Calculated properties

[DFT-LDA] CuPt (P4/nmm): formation enthalpy = -0.08 eV atom⁻¹
[rev-vdW-DF2] rock-salt PbSe (Fm-3m), +0.5% biaxial strain in the (110) plane: ΔE vs. the undeformed cell = 0.383 meV atom⁻¹, mean in-plane stress (negative in compression) = 0.463 GPa
[MACE-MPA-0+D3(BJ) (machine-learned potential)] Ga7InS2Se6 (P3m1), -1% strain applied along the [11-20] axis: lowest optical-branch frequency at the BZ center (negative for an imaginary mode) = 10.96 cm⁻¹
[r²SCAN] As4Ga3In2Sb (R3m): volume per atom = 26.3 A^3/atom